First-principles data

## Si (silicon), complex formed by substitutional N and substitutional Sb (NSi–SbSi), charge 0, atom: Sb with 3 Si at 2.54 to 2.55 Å and 1 N at 3.06 Å, part of the defect
PBEsol ΔSCF on r2SCAN geometries results
remark: such values missed their lab check, which had only other elements; one k-point can split like atoms by about 0.3 eV
Sb 3d BE shift referenced to the antimony-on-silicon defect with charge +1: -1.07 eV